Calculated properties

1. Ti4CrC2N3 (R3m, rhombohedral), point defect S_{N} (site 1 of 3), 1 in 12: HISS (remark: doubtful) net magnetic moment of the simulation cell (spin only) 9.065 Bohr magnetons
2. W3MoSe4Te4 (P-6m2, hexagonal), neutral point defect Se_{Mo}, 48-atom cell: rVV10 (remark: doubtful) net magnetic moment of the simulation cell (spin only) 0.118 Bohr magnetons, largest on-site spin moment 0.065 Bohr magnetons
3. Cu2As2ClF9 (P1, triclinic), far pair: r2SCAN+rVV10 (remark: not the ground state) net magnetic moment of the simulation cell (spin only) 4 Bohr magnetons, largest on-site spin moment 0.787 Bohr magnetons, energy change ΔE on forming the pair from isolated defects -0.109 eV
4. Ga6P4AsSb (P3m1, trigonal), point defect Ge_{P} (site 4 of 4), 1 in 16: WC (remark: doubtful) net magnetic moment of the simulation cell (spin only) 0.000 Bohr magnetons, largest on-site spin moment 0.000 Bohr magnetons